Q: What does optB88-vdW give for the (010) surface of Mg3HfTi2N6 (C2/m) (13.8 Å film) (remark: doubtful: it includes the strain energy of another functional's geometry)?
A: The surface energy γ is 2.72 J/m2.

Task: estimate the MACE-MPA-0 (machine-learned potential) result for the (101) surface of NbCo3Al2 (P4/mmm) (10.6 Å film).
Answer: surface energy γ 2.40 J/m2

Q: What does PBEsol give for hexagonal Ta4ZnGaC2(11-20) (P-6m2, No. 187) (4.6 Å thick layer)?
A: The surface energy γ is 2.86 J/m2.

Q: What does PBEsol give for monoclinic Pt3Cu7(0 1 0) (C2/m, No. 12) (3.7 Å thick layer)?
A: The surface energy γ is 1.96 J/m2.

Task: estimate the BEEF-vdW result for the (11-20) surface of Hf4C2AsS (P-6m2) (6.7 Å film) (remark: doubtful: it includes the strain energy of another functional's geometry).
Answer: surface energy γ 2.29 J/m2

Task: estimate the HSE06 result for trigonal AlNbCN(11-20) (P3m1, No. 156) (8.1 Å thick layer) (remark: doubtful: it includes the strain energy of another functional's geometry).
Answer: surface energy γ 1.49 J/m2

Q: What does r²SCAN+SOC give for the (100) surface of SrRh2Sn2 (P4/nmm) (9.0 Å film) (remark: doubtful: it includes the strain energy of another functional's geometry)?
A: The surface energy γ is 1.02 J/m2.

Q: What does r²SCAN+SOC give for hexagonal Ta2MoN3(10-11) (P-62m, No. 189) (9.7 Å thick layer)?
A: The surface energy γ is 2.07 J/m2.

Task: estimate the r2SCAN result for the (100) surface of La8Al2Ge (C2/m) (8.8 Å film).
Answer: surface energy γ 0.96 J/m2

Q: What does SevenNet-l3i5 (machine-learned potential) give for the (100) surface of NaMgSb (P4/nmm) (11.5 Å film)?
A: The surface energy γ is 0.40 J/m2.

Q: What does PBEsol give for rhombohedral ordered Rb2Se0.5Te0.5(11-20) (R-3m, No. 166) (8.7 Å thick layer)?
A: The surface energy γ is 0.21 J/m2.

Q: What does HSE06 give for orthorhombic ordered Hg0.5Zn0.5S(0 1 0) (Pmn21, No. 31) (8.0 Å thick layer)?
A: The surface energy γ is 0.23 J/m2.